crystal; case; method; remark; ΔE_ads for the molecularly adsorbed state (negative = stable) [eV]
non-crystalline HfO2 with 6.7 surface OH groups per square nanometer; benzenethiol adsorbed, 1.19 nm² supercell; r2SCAN+rVV10; "not checked against measurements; one patch of a glass that a learned potential made"; -1.06
clean copper (111) surface; 1-octanethiol adsorbed, 1.48 nm² supercell; r2SCAN+rVV10; -; -1.64
non-crystalline SiO2 with 4.1 surface OH groups per square nanometer; "bis(cyclopentadienyl)cobalt adsorbed on a full inhibitor layer of bis(dimethylamino)dimethylsilane (bound by SiMe2(NMe2)2 + H* → SiC4H12N* + C2H7N; 2.1 per nm²), 1.45 nm² supercell"; HSE06-D3(BJ)//r2SCAN+rVV10; "not checked against measurements; one patch of a glass that a learned potential made; the slab has a lower form"; -0.76
amorphous WO3 with an OH density of 4.1 nm⁻², as a model of native W oxide; "tricarbonyl(trimethylenemethane)ruthenium adsorbed on a full inhibitor layer of (dimethylamino)trimethylsilane (bound by SiMe3(NMe2) + H* → SiC3H9* + C2H7N; 2.7 per nm²), 1.46 nm² supercell"; optB88-vdW//r2SCAN+rVV10; "not checked against measurements; one patch of a glass that a learned potential made"; -0.63
a-Si3N4 surface bearing 4.3 NH2 groups and 4.3 NH groups per nm²; "tetrakis(ethylmethylamido)hafnium adsorbed on a full inhibitor layer of acetic acid (bound by AcOH + NH2* → C2H3O2* + NH3; 4.3 per nm²), 1.16 nm² supercell"; ωB97M-V//r2SCAN+rVV10; "not checked against measurements; crowded by its periodic images; one patch of a glass that a learned potential made; the slab has a lower form"; -1.12
clean molybdenum (110) surface; "MoCl5 adsorbed on a full inhibitor layer of (dimethylamino)trimethylsilane (bound by SiMe3(NMe2) → SiC5H14N* + ½ H2; 2.0 per nm²), less one molecule per cell,, 1.54 nm² supercell"; r2SCAN+rVV10; not checked against measurements; -7.35
bare Ru(0001); "AlCl3 adsorbed on a full inhibitor layer of (dimethylamino)trimethylsilane (bound by SiMe3(NMe2) → SiC5H14N* + ½ H2; 1.9 per nm²), less one molecule per cell,, 1.57 nm² cell"; r2SCAN+rVV10; not checked against measurements; -2.95
clean TiN(100); "tricarbonyl(trimethylenemethane)ruthenium adsorbed on a full inhibitor layer of 3-hexyne (bound by hexyne → C6H9* + ½ H2; 2.8 per nm²), 1.78 nm² supercell"; rev-vdW-DF2//r2SCAN+rVV10; "not checked against measurements; its electronic state is in doubt"; -0.39
clean p(2×2)-reconstructed Si(100) surface with asymmetric dimers; B2H6 adsorbed, 1.18 nm² supercell; HSE06-D3(BJ)//r2SCAN+rVV10; not checked against measurements; -0.50
clean tungsten (110) surface; "Mo(CO)6 adsorbed on a full inhibitor layer of 1-hexyne (bound by BuCCH → C6H9* + ½ H2; 5.4 per nm²), 1.48 nm² supercell"; rev-vdW-DF2//r2SCAN+rVV10; not checked against measurements; -0.33
hydroxylated monoclinic ZrO2(-111) facet bearing 4.5 bridging OH groups per square nanometer; "MoCl5 adsorbed on a full inhibitor layer of (dimethylamino)trimethylsilane (bound by SiMe3(NMe2) + H* → SiC3H9* + C2H7N; 3.0 per nm²), less one molecule per cell,, 1.33 nm² supercell"; optB88-vdW//r2SCAN+rVV10; "not checked against measurements; includes a rearrangement of the surface"; -1.98
amorphous Al2O3 with 7.2 OH per nm²; "tetrakis(dimethylamido)hafnium adsorbed on a full inhibitor layer of bis(dimethylamino)dimethylsilane (bound by SiMe2(NMe2)2 + H* → SiC4H12N* + C2H7N; 1.8 per nm²), less one molecule per cell,, 1.11 nm² cell"; optB88-vdW//r2SCAN+rVV10; "not checked against measurements; crowded by its periodic images; one patch of a glass that a learned potential made; the slab has a lower form"; -1.71